First-principles data

Compound, Symmetry, Case, Method, Remark, Result
TlYSSe, P-6m2, -3.6% axial strain in the [0001] direction, DFT (LDA), -, theoretical electronic band gap 0.86 eV
RbLiI2, Cmcm, -, DFT-r2SCAN, -, V/N 40.2 Å³ per atom
Zn6MoZr, P4/mmm, -, HISS, -, V/N 15.7 Å³ per atom
RbCsGeBr4, I4mm, -, GW (G0W0@r2SCAN), -, "theoretical direct gap E_g,dir 2.271 eV"
VMoSe4, P-6m2, -, HISS, doubtful: the gap is so narrow that the bands may be crossed or inverted, theoretical electronic band gap 0.13 eV
Mn2P, P4/nmm, on the lattice of Mn2As, DFT-HSE06, without LO-TO splitting, highest phonon wavenumber at q = 0 (without LO–TO splitting) 248 1/cm
NiPd2Ge4, R-3m, -, MACE-MPA-0 (machine-learned potential), -, lowest Γ-point phonon frequency excluding acoustic modes (imaginary reported as negative) 66.40 1/cm
Al2CuRu, Fm-3m, -, PET-OMat-S (machine-learned potential), -, V/N 13.4 Å³ per atom
Al4Cu4Mo3V, I4mm, -, DFT-r2SCAN, -, V/N 13.9 Å³ per atom
In3AuBa, I4mm, -, DFT-r2SCAN, -, phonon-induced electrical resistivity parallel to the basal plane at 300 K 15.78 uOhm cm; phonon-limited resistivity along the c axis at 300 K 22.83 uOhm cm; electron-phonon mass enhancement parameter λ 0.418; electron mean free path (EMFP) at 300 K 9.566 nm
Al3Fe2, P-3m1, -, DFT-HSE06, not the ground state; without LO-TO splitting, highest phonon wavenumber at q = 0 (without LO–TO splitting) 378 1/cm
Ni5GeAl, P4/mmm, -, DFT-PBEsol, -, lowest Γ-point phonon frequency excluding acoustic modes (imaginary reported as negative) 138.1 1/cm
Y2ScInN4, R3m, -, DFT-PBEsol, without LO-TO splitting, highest phonon wavenumber at q = 0 (without LO–TO splitting) 586 1/cm
ZnBr3, C2, -, DFT-HSE06, -, E_f -0.84 eV atom⁻¹
Al2GaInP3As, Cm, -, BEEF-vdW, -, E_f -0.45 eV atom⁻¹
ilmenite-type SnZnO3, -, +1.2% axial strain in the [0001] direction, PET-MAD-S 1.6 (machine-learned potential), -, elastic strain energy 0.932 meV per atom; uniaxial stress σ (positive in tension) 2.155 GPa
Zn2PtSr, R3m, -, PET-OMat-S (machine-learned potential), -, VRH shear modulus G 19.88 GPa; polycrystalline Young's modulus (Hill) 52.94 GPa; elastic constant C11 111.1 GPa; elastic constant C12 67.38 GPa; elastic constant C13 21.64 GPa; elastic constant C33 65.13 GPa
Tl3AgP2Se2, P-4m2, -, DFT-PBEsol, -, lowest Γ-point phonon frequency excluding acoustic modes (imaginary reported as negative) 27.83 1/cm
Zr2Nb, Cmcm, -, HSEsol, -, V/N 20.8 Å³ per atom
CaSnS2, P4/mmm, +3% biaxial strain in the (001) plane, SevenNet-0 (machine-learned potential), -, V/N 25.4 Å³ per atom
Al5AsSb4, R3m, -, PET-OMAD-S (machine-learned potential), -, "elastic constant C44 26.17 GPa; VRH Poisson's ratio 0.268; empirical-model Hv 4.431 GPa; speed of sound (longitudinal, polycrystalline) 4.718 km/s; polycrystalline shear wave velocity 2.657 km/s; elastic Debye temperature θ_D 290.4 K"
GdCuO2, P63/mmc, at 4.5 GPa, DFT-r2SCAN, -, maximum site-projected spin moment 6.906 Bohr magnetons
Hg2GePbBi4, I-4, -, PET-OMAD-S (machine-learned potential), without LO-TO splitting, highest phonon wavenumber at q = 0 (without LO–TO splitting) 171 1/cm
Pt3Cd, P4/mmm, on the lattice of Pt3Au, DFT-r2SCAN, -, average nearest-neighbor distance ⟨d_NN⟩ 2.794 Å; mean Cd-site bond distance (CN = 12) 2.839 Å